## Nb3Al (Pm-3n), free-standing 1.24 nm thick (100) film, 9 atomic layers, both faces Al/Nb-terminated, 300 K, current along the more conductive in-plane <100> axis
PBEsol + non-self-consistent spin-orbit coupling on rescaled r2SCAN geometries results
remark: not checked against measurements; functionals differ widely on its moments
ballistic conductance normalised to width: 7.78 G₀/nm
ballistic conductance normalised to cross-sectional area: 0.491 ×10¹⁵ S/m²
specific ballistic conductance (G/A) divided by its bulk value: 0.544
conductivity normalised by its bulk value at the same constant τ: 0.387

## amorphous phase of InGaZnO4, reaction In-O + H2S → In-SH + H-O of one molecule with one In-O bond, one typical site with d(In–O) = 2.13 Å, CN(attacked In) = 6 O, CN(leaving O) = 1 Ga + 2 In, angles at O = 98° and 136° to this bond
r2SCAN+rVV10 results
remark: this method missed its lab check on reaction energies; a learned potential made the glass; other bonds change too; the search is unsure in glasses with a metal; the molecule falls apart with no barrier
Gibbs free energy of reaction at 25 °C with each gas at 1 bar: 2.32 eV
Gibbs free energy of reaction at 400 °C with each gas at 1 bar: 2.99 eV
Gibbs free energy of reaction at 900 °C with each gas at 1 bar: 3.85 eV

## ZrHfO4 (Pc, No. 7), C incorporated on the O sublattice complexed with Si incorporated on the Hf sublattice, polar orthorhombic phase, Hf and Zr in alternate (001) planes, charge -1, spin 1/2, on the O site with 2 Hf and 2 Zr at a mean 2.19 Å, about C1 symmetry, nucleus: O with 2 Hf at 2.07 to 2.12 Å and 1 Zr at 2.14 Å, 4.39 Å from the atom with the most spin
PBEsol on HSE06 geometries results
remark: this charge is never the stable one
¹⁷O isotropic hyperfine coupling constant: -8.11 MHz
¹⁷O dipolar hyperfine coupling T (A∥ = a_iso + 2T): -2.65 MHz
quadrupolar coupling constant χ of oxygen-17: 1.49 MHz
atomic spin population (Voronoi partitioning): 0.016 electrons

## zinc blende BN, Fe incorporated on the B sublattice, charge -1, spin 2, about D2d symmetry, nucleus: N with 3 B at 1.50 to 1.51 Å and 1 Fe at 1.84 Å, 1.84 Å from the atom with the most spin, mean of 4 alike
DFT-HSE06 results
isotropic ¹⁴N hfcc: 0.35 MHz
¹⁴N dipolar HFCC A_dip (A∥ = A_iso + 2A_dip): 1.09 MHz
quadrupolar coupling constant CQ for nitrogen-14: -2.47 MHz
EFG asymmetry parameter η: 0.07
atomic spin population (Voronoi partitioning): 0.083 electrons
Ns↑ − Ns↓ in the atom's PAW sphere: 0.001 electrons